DFT results

LAK on r2SCAN geometries run on bulk GaN (P63mc) in which hafnium occupies 6.25% of the gallium positions (impurity density 2.7×10²¹ cm⁻³), periodic array of neutral dopants, at the undoped r2SCAN lattice, no spin-orbit coupling (remark: not checked against measurements) finished: spectral weight kept by the unfolded band (at the Fermi surface) = 54 %, share of the band on Hf (at the Fermi surface) = 19 %, share of the band on the replaced atom before doping (at the Fermi surface) = 2.3 %
HSE06 on r2SCAN geometries run on AlAs (F-43m) with Cd on 3.12% of the Al sites (6.8×10²⁰ cm⁻³), periodic array of neutral dopants, at the undoped r2SCAN lattice, no spin-orbit coupling (remark: not checked against measurements) finished: spectral weight kept by the unfolded band (at the Fermi surface) = 69 %, share of the band on Cd (at the Fermi surface) = 6.1 %, share of the band on the replaced atom before doping (at the Fermi surface) = 0.5 %